Compound	Space group	Case	Functional	Remark	Substitutional energy [eV]
Ti3SiO	Cmcm, orthorhombic	point defect F_O, 1 of 6 replaced	HSE06 hybrid DFT	doubtful: it includes the strain energy of another functional's geometry	2.25
TaW3S2Se6	Pmm2, orthorhombic	point defect Te_Se (site 1 of 3), 1 of 12 replaced	PET-OMat-S (machine-learned potential)	doubtful: it includes the strain energy of another functional's geometry	0.73
InGaPSb	Cm	Al substituting for In (next to 1 P and 3 Sb), 1 in 9	DFT (PBEsol)	-	-0.43
L12 VCo3	-	point defect Pd_V, 1 of 8 replaced	MS-PBEl	doubtful: it includes the strain energy of another functional's geometry	2.86
Sc3SnO	Pm-3m	C substituting for O, 1 in 8	HSE06 hybrid DFT	-	2.94
magnesium carbide (Mg2C3)	Pnnm, orthorhombic	point defect Re_Mg, 1 of 16 replaced	r2SCAN meta-GGA	-	4.47
In3SbTe6	P2_1/m, monoclinic	point defect Sn_Sb, 1 of 4 replaced	DFT-LDA	-	-0.29
wurtz-stannite Cu2HgSiSe4	-	point defect Fe_Hg, 1 of 4 replaced	N12	doubtful: it includes the strain energy of another functional's geometry	0.75